Simulation summary

[Ag(SO₄)(OH)]²⁻ dissolved in water, linear, singlet, ligand bound by 1 sulfuryl O; ligand, in any protonation state: sulfate / ωB97M-V/SMD//B3LYP-D4 with 12 explicit outer waters / combined IAO charge of all outer-sphere H2O molecules: -0.61 e
gas-phase dissociative electron attachment e⁻ + As(NEtMe)2(OH) → As(NEtMe)(OH) + NEtMe⁻ / ωB97M-V//ωB97X-D3(BJ) (remark: not checked against measurements) / 0 K thermochemical limit for the reaction: 1.99 eV
clean (2×2) adatom-reconstructed Si(111) surface, with rest atoms, after uptake of 11.7 Cl atoms/nm², removal of one surface atom as SiCl4(g), 1.53 nm² surface cell / HSE06//r2SCAN+rVV10 (remark: not checked against measurements; a rebuilt layer, which a real surface needn't reach; an upper bound) / energy cost of removal at the easiest site found, with any ligands abstracted from the surface: -0.18 eV
amorphous SiO2 with one OH group to six Si (modelled as Si36O75H6), reaction Si-OH + HBr → Si-Br + H2O of one molecule with one Si-OH bond, at one 1.61 Å bond picked as typical, with the attacked Si bonded to 4 O, and the leaving O to 1 H and 1 Si at an angle of 120° to the bond, before the molecule comes / r2SCAN+rVV10 (remark: the glass is a bond-switching model) / Bader charge on the attacked Si atom: 3.26 e / QTAIM charge of the leaving O atom: -1.46 e
Si₀.₅Ge₀.₅(100) with OH at each dimer's Si site and H at its Ge site, arranged on alternate sides of the dimer row, loss peak (mostly the Ge-H stretch of GeH bonded to three Si) in the infrared difference spectrum (after less before, reacting groups only, field normal to the surface, 20 cm-1 line width) of the step O-H* + HfCl4 → O-HfCl3* + HCl, cell area 1.2 nm² / r2SCAN+rVV10 (remark: not checked against measurements; one random arrangement of the alloy; the product may have lower forms) / lost infrared intensity, normalised to one cell and quoted for a single line of matching height: 33 km/mol
gaseous GaH2Ph, name: dihydrido(phenyl)gallium / G0W0@ωB97X-D3(BJ)//ωB97X-D3(BJ) (remark: not checked against measurements) / vertical ionization energy from occupied level 8 (counted from the HOMO, degenerate levels as one): 15.0 eV / vertical ionization energy from occupied level 9 (counted from the HOMO, degenerate levels as one): 15.0 eV / vertical ionization energy from occupied level 10 (counted from the HOMO, degenerate levels as one): 15.6 eV / vertical ionization energy from occupied level 11 (counted from the HOMO, degenerate levels as one): 17.3 eV / vertical ionization energy from occupied level 12 (counted from the HOMO, degenerate levels as one): 19.5 eV / vertical ionization energy from occupied level 13 (counted from the HOMO, degenerate levels as one): 23.3 eV
bilayer of GaSe-type Ga2SSe (Se-Ga-Ga-S from the bottom) on GaSe in AbbA CbbC stacking, stacking sequence read from the bottom up, capital letters denote anions, lattice-matched by strain / LDA (remark: not checked against measurements) / Ev vs. top-surface vacuum level: -5.878 eV / CB edge position vs. top vacuum level: -4.223 eV
gaseous Ga(OEt)2, name: diethoxogallium / binary-encounter-Bethe (BEB) theory on G0W0 levels//ωB97X-D3(BJ) (remark: not checked against measurements) / total electron-impact ionization cross section at 70 eV: 18.4 Å² / total electron-impact ionization cross section at 100 eV: 18.2 Å² / total electron-impact ionization cross section at 200 eV: 15.0 Å² / total electron-impact ionization cross section at 500 eV: 9.20 Å² / total electron-impact ionization cross section at 1000 eV: 5.72 Å²
adatom of phosphorus on the (110)-oriented molybdenum surface, phosphorus coverage of 1.8 nm⁻², most stable position / RPBE on rescaled rev-vdW-DF2 geometries (remark: the same calculation in rev-vdW-DF2 missed its lab check on pure metals) / ΔE_P = E(P*) + (3/2) E(H₂, gas) − E(*) − E(PH₃, gas): -2.05 eV
extra W atom in phosphosilicate glass with one P to eight Si, ensemble mean over amorphous models, lowest-energy site in each / PBEsol on r2SCAN geometries (remark: not checked against measurements; the glass is a bond-switching model) / charge-state transition level (+/2+) referenced to the VBM: 0.93 eV / charge-state transition level (0/+) referenced to the VBM: 1.64 eV
reaction SiHI₃* → SiHI₂* + I* on Ni-terminated δ-Ni₂Si(100) (axes b < a < c) precovered with 2.9 PF₃ per nm², surface cell area 1.05 nm² / harmonic transition-state theory on optB88-vdW//rev-vdW-DF2 (remark: the same calculation in rev-vdW-DF2 missed its lab check on clean surfaces' barriers; the layer rearranges into a higher form than its reference, and a lower one may exist; an adsorbate has partly split; an adsorbed state may be short-lived) / decadic logarithm of the forward rate coefficient in s⁻¹ at 200 °C: 9.7 / decadic logarithm of the forward rate coefficient in s⁻¹ at 300 °C: 10.2 / decadic logarithm of the forward rate coefficient in s⁻¹ at 400 °C: 10.5
Al₃Nb in I4/mmm, no. 139, Bᵢ, energetically preferred site, surrounded by 4 Al and 2 Nb, B chemical potential from rhombohedral α-B / r2SCAN (remark: not checked against measurements) / solution energy without ZPE correction: 1.66 eV
a 3-atom Mg cluster on Ag(111), lowest flat-lying form / r2SCAN+rVV10 / shortest Mg-Mg internuclear distance in the cluster: 3.10 Å / closest contact with a surface Ag atom: 2.70 Å / Bader charge transfer from the cluster to the support (positive when the cluster loses electrons): 2.60 e / sum of the Hirshfeld spin moments of the cluster atoms: 0.0 μB / adhesion energy relative to the free cluster frozen in its supported geometry (positive = bound): 4.42 eV
(111) face of rhodium with one scandium atom incorporated substitutionally in its first atomic layer / RPBE on rescaled rev-vdW-DF2 geometries (remark: the same calculation in rev-vdW-DF2 missed its lab check on pure metals) / energy to replace one rhodium atom with scandium using the elemental solids as reservoirs: -2.34 eV / segregation energy E_seg with respect to the same type of site at a depth of 4.3 Å (negative if this site is favoured): -0.47 eV
SiO₂(101) (α-cristobalite, 4.9 single silanols/nm²), band of the symmetric N-C stretch of CH3 bonded to N (3 modes per cell) at the reacting site after the step Hf-O-H* + Hf(NMe2)4 → Hf-O-Hf(NMe2)3* + HNMe2 (earlier: HfCl4 binds at O-H and loses Cl as HCl, then H2O replaces the grafted group's Cl with OH, releasing HCl (three times)), cell area 1.6 nm² / rev-vdW-DF2 (remark: the product may have lower forms) / avg. bond length (stretching bonds): 1.460 Å
a-Al₂O₃-coated a-InGaZnO₄, O atom (bonded to 1 H at 0.97 Å, 1 Ga at 2.08 Å, 1 Zn at 2.23 Å and 1 In at 2.26 Å; bonded to the added H; 0.9 Å into the amorphous InGaZnO4 from the interface) at an O vacancy with added H and F (charge +2; 0.6 Å into the amorphous InGaZnO4 from the interface) in a stack / r2SCAN ΔSCF on HSE06 geometries (remark: atoms' shifts narrowly missed their lab check; one small model of the interface; includes a wider rearrangement of the stack; an unsure alignment) / O 1s BE shift vs. the same atom without the defect: 2.30 eV
ordered Ga₀.₅Al₀.₅Sb in P-4m2, no. 115, Oᵢ, alloy with ordered site occupancies / HSE06 (remark: a lower state may be missing; this method missed its lab check) / most positive thermodynamically stable charge state: 0.00 e / lowest stable charge state q: -2 e
gas-phase protolysis Rh(EtCp)(chd) + HCl → Rh(chd)Cl + EtCpH, EtCpH: 1-ethylcyclopentadiene, chd: 1,3-cyclohexadiene / transition-state theory with Eckart tunneling on PW6B95-D3(BJ)//ωB97X-D3(BJ) (remark: the same calculation in ωB97M-V missed its lab check on rates) / log₁₀ of the second-order rate constant (cm³ molecule⁻¹ s⁻¹) in the infinite-pressure limit at 100 °C: -25.3 / log₁₀ of the second-order rate constant (cm³ molecule⁻¹ s⁻¹) in the infinite-pressure limit at 200 °C: -22.8 / log₁₀ of the second-order rate constant (cm³ molecule⁻¹ s⁻¹) in the infinite-pressure limit at 300 °C: -21.2 / log₁₀ of the second-order rate constant (cm³ molecule⁻¹ s⁻¹) in the infinite-pressure limit at 400 °C: -20.0
MoF₅* + SiCl₃* → MoF₄* + SiCl₃F* on Mo/Si-terminated t-MoSi₂(110) / r2SCAN+rVV10//rev-vdW-DF2 (remark: the same calculation in rev-vdW-DF2 missed its lab check) / activation energy relative to the separately adsorbed reactants: 0.65 eV
t-ZrO₂ (101) slab in vacuum (P42/nmc, 6 cation layers), indexed on a 3.6 × 3.6 × 5.2 Å cell, with 2 H2O taken up on each face, doped with 2 Y for Zr and 1 O vacancy per 45 Å² cell, dopants in the outermost cation layer / r2SCAN on r2SCAN+rVV10 geometries (remark: the same calculation in r2SCAN+rVV10 missed its lab check) / E_seg(Y) relative to the slab's central layers (negative means segregation is preferred): -0.615 eV per Y
4H-CSi, Wᵢ, 4H structure, net charge +4 / r2SCAN (remark: such values missed their lab check; the frozen core may make Si's shifts 10 to 20% too large) / Si 2p binding energy shift relative to defect-free bulk in the initial-state approximation (single atom 2.3 Å from the defect centre): 2.21 eV / initial-state Si 2p core-level binding-energy shift relative to the perfect crystal, averaged over 2 atoms 2.4 Å from the defect center: 2.34 eV / initial-state Si 2p core-level binding-energy shift relative to the perfect crystal, averaged over 2 atoms 2.5 Å from the defect center: 2.21 eV / Si 2p binding energy shift relative to defect-free bulk in the initial-state approximation (single atom 2.8 Å from the defect centre): 1.73 eV / Si 2p binding energy shift relative to defect-free bulk in the initial-state approximation (single atom 3.6 Å from the defect centre): 1.54 eV
protolysis reaction WBr₅(g) + (CH₃)₂NNH₂(g) → W(CH₃N(CH₃)NH)Br₄(g) + HBr(g) / transition-state theory with Eckart tunneling on ωB97M-V//ωB97X-D3(BJ) (remark: this method missed its lab check on rates; overstated, as the saddle lies below the reactants; strong spin-orbit coupling is left out) / log₁₀ of the second-order rate constant (cm³ molecule⁻¹ s⁻¹) in the infinite-pressure limit at 100 °C: -12.1 / log₁₀ of the second-order rate constant (cm³ molecule⁻¹ s⁻¹) in the infinite-pressure limit at 200 °C: -13.0 / log₁₀ of the second-order rate constant (cm³ molecule⁻¹ s⁻¹) in the infinite-pressure limit at 300 °C: -13.5 / log₁₀ of the second-order rate constant (cm³ molecule⁻¹ s⁻¹) in the infinite-pressure limit at 400 °C: -13.8
reaction Ta((CH3)3CN)(N(CH3)2)(NH2)* → Ta((CH3)3CN)(HN(CH3)2)(NH)* on N-terminated ε-TaN(10-11) / harmonic transition-state theory on rev-vdW-DF2 (remark: this method missed its lab check on barriers) / decadic logarithm of the forward rate coefficient in s⁻¹ at 200 °C: -0.9 / decadic logarithm of the forward rate coefficient in s⁻¹ at 300 °C: 1.5 / decadic logarithm of the forward rate coefficient in s⁻¹ at 400 °C: 3.2 / base-10 logarithm of the reverse reaction rate constant in s⁻¹ at 300 °C: 2.2
added Fe atom in a-SiCN:H (H content 39 at.%), charge state +1, EF at midgap, averaged over the lowest-energy site of each cell / r2SCAN (remark: not checked against measurements; the glass is a bond-switching model; the glass settled further in some cells) / solution energy with bulk iron as the reference state: 2.81 eV / dissolution energy with respect to a free Fe atom: -1.81 eV